Simulation summary

TaRhAl₂ in P4/mmm, tetragonal, (110) slab, thickness t = 16.5 Å
functional: WC
DOS within ~0.2 eV of E_F: 0.458 states/eV per atom

BaVN₃ in Cmcm, orthorhombic, (100) slab, thickness t = 8.5 Å
functional: GGA-PBEsol
DOS within ~0.2 eV of E_F: 0.417 states/eV per atom
spin polarisation near the Fermi level: 21.92 %

LaIrAl₃ in I4mm, tetragonal, (100) slab, thickness t = 8.6 Å
functional: r2SCAN+D3(BJ)
remark: doubtful
DOS within ~0.2 eV of E_F: 0.590 states/eV per atom

Rb₂NaRuF₆ in Fm3̄m, cubic
functional: GGA-PBEsol
DOS within ~0.2 eV of E_F: 0.795 states/eV per atom
spin polarisation near the Fermi level: -99.97 %
maximum site-projected spin moment: 0.680 μ_B